Calculated properties

monoclinic rubidium tantalate, interstitial O
functional: HSE
transition level ε(2+/+) measured from the VBM: 0.58 eV
transition level ε(2+/+) measured down from the CBM: 4.55 eV
transition level ε(+/0) measured from the VBM: 1.18 eV
donor ionization energy (+/0): 3.95 eV
transition level ε(0/2−) measured from the VBM: 2.94 eV
transition level ε(0/2−) measured down from the CBM: 2.19 eV

C12H12CdN12(1 0 1) surface in P-1, no. 2, terminated by a half layer of N, with C, a half layer of N and C beneath
functional: r²SCAN+rVV10
Δz of surface N (positive away from the slab center): -0.14 Å